DFT results

| crystal | symmetry | case | measured | method | remark | conduction band minimum below the vacuum level [eV] |
|---|---|---|---|---|---|---|
| Au1 Rb1 S1 | - | (100) surface slab, approximately 10 Å thick | - | HSE06 | - | 1.92 |
| monoclinic FeTaO4 (iron(III) tantalate) | P21/c, no. 14 | (0 0 1) facet, 7.6 Å thin film | - | r2SCAN | not the ground state | 5.44 |
| orthorhombic Mg2 S3 Sn1 (0 1 0) | Immm, no. 71 | 13.7 Å thin film | - | PBE | - | 3.40 |
| columbite-type tin dioxide (0 1 0) | - | 8.7 Å thin film | SnO2 (P42/mnm): electron affinity = 4.8 eV | PBE | - | 6.26 |
| CdI2-type hafnium diselenide | - | 2D form, layer number N = 1 | - | rev-vdW-DF2 | - | 5.16 |
| tetragonal ordered LiCl0.5Br0.5 (1 1 0) | P4/mmm, no. 123 | 21.4 Å thin film | - | PBEsol | - | 1.41 |
| monoclinic ordered Hf0.5Zr0.5O2 (0 1 0) | P21/m, no. 11 | 7.2 Å thin film | - | LDA | - | 2.71 |
| rhombohedral Mo1 Se1 Te1 | R3m, no. 160 | 2D form, 3-layer stack | - | HSE06@PBE | doubtful | 3.10 |
| monoclinic silver carbonate (0 0 1) | - | 9.8 Å thin film | - | PBEsol | - | 5.02 |
| trigonal S1 Se1 Sn1 | P3m1, no. 156 | 2D form, 4-layer stack | - | RPBE+D3 | doubtful | 5.27 |
| rhombohedral Al2O3 (alumina) | R-3, no. 148 | (11-20) facet, 4.8 Å thin film | Al2O3 (amorphous): electron affinity = 3 eV | PBE | - | 3.56 |
| trigonal ordered GaSe0.5S0.5 | P3m1, no. 156 | 2D form, layer number N = 1 | - | HSE06@PBE | doubtful | 3.55 |
| rhombohedral ordered Ga0.5Al0.5As0.5Sb0.5 (11-20) | R3m, no. 160 | 8.4 Å thin film | - | rSCAN | - | 4.12 |
| GaSe | P-6m2 | sheet, 2 layers | GaSe (phase not stated): electron affinity = 3.35 eV | PBE+D3(BJ) | - | 3.95 |
| monoclinic ordered Sb2Se0.5S2.5 | Cm, no. 8 | 2D form, layer number N = 1 | - | PBE+D3 | doubtful | 5.03 |
| orthorhombic Cd3 S1 Se1 Te1 (1 0 0) | Imm2, no. 44 | 8.9 Å thin film | - | LAK | - | 4.08 |